First-principles data

CdI2-type hafnium ditelluride, substitutional Pt on the Hf site, 1 out of 9 | HSE06 (remark: doubtful: it includes the strain energy of another functional's geometry) | substitution energy: 2.31 eV
Ba2NbO4 (space group I4/mmm, No. 139) | PBEsol | energy of formation: -2.87 eV/atom
MoCr4 (space group I4/m, No. 87) | MS0 (remark: doubtful: it includes the strain energy of another functional's geometry) | energy of formation: 0.23 eV/atom
FeIrB (space group Fdd2, No. 43), neutral C interstitial, vs. pure elements, 24 atoms/cell | HSE06 (remark: doubtful: it includes the strain energy of another functional's geometry) | defect formation energy: 2.95 eV
Co2Pd2Ni5, (100) slab, about 10 Å thick, orientation given in the ordered crystal's axes, with platinum in place of the outermost cobalt | r²SCAN | calculated band gap: 0.00 eV
La2Pt3PdSn2 (space group P3m1, No. 156) | TASK | density of states within about 0.4 eV of the Fermi level: 0.518 states/eV per atom
Sc4PdCu2Ga (space group R-3m), neutral Ga-on-Sc antisite (8-fold site), 32-atom cell | r2SCAN+D3(BJ) | density of states within about 0.4 eV of the Fermi level: 0.627 states/eV per atom
MnCo3Ni3 (space group P63/m, No. 176) | MEAM (force field) | bulk modulus: 193 GPa
LaAgInGa (space group F-43m, No. 216), (110) surface, 12.6 Å thick film | MACE-MPA-0 (machine-learned potential) | surface energy: 0.65 J/m2
BaCe2ZnS5 (space group I4/mcm, No. 140), substitutional P on the S site (4-fold site), 1 out of 20 | PBEsol | lattice constant a: 7.715 Å | lattice constant c: 13.50 Å | mean distance from the doped site to its 4 nearest neighbours: 2.860 Å | change in volume per atom: -0.080 %
Sc3RhAl3Si2 (space group P-62m, No. 189) | vdW-DF-cx (remark: doubtful: it includes the strain energy of another functional's geometry) | energy of formation: -0.89 eV/atom
SrPd4Bi2, (001) slab, about 11 Å thick, orientation given in the ordered crystal's axes, with tin in place of the outermost bismuth | LDA | density of states within about 0.2 eV of the Fermi level: 0.573 states/eV per atom
Pd2Cu2Ag3 (space group Cm) | PET-OMat-S (machine-learned potential) | energy of formation: -0.03 eV/atom
V6Pd3Ni2Ag (space group C2/m, No. 12) | MACE-MPA-0 (machine-learned potential) | energy of formation: -0.05 eV/atom
Zn3In2Se6 (space group R3), Zr substituting for In (site 2 of 2), 1 in 6 | PBEsol (remark: doubtful) | substitution energy: -0.51 eV
V16SiC4 (space group C2/m, No. 12), neutral vanadium monovacancy (site 3 of 6), supercell size: 42 atoms | TASK | density of states within about 0.4 eV of the Fermi level: 0.692 states/eV per atom